First-principles data

crystal, space group, system, method, result
cristobalite-type BPO4, "I-4, #82", O-site Cl (ClO), r2SCAN with HSE06 band edges, trap level E_t − E_v (+1/-1) 5.58 eV; trap depth E_c − E_t (+1/-1) 3.94 eV
Ba3Zn6Si4TeO20, "C2/m, #12", "(010) facet, terminated by Si2O4 over Zn2O2, from the bulk band edges", DFT-HSE06, ionization energy 7.75 eV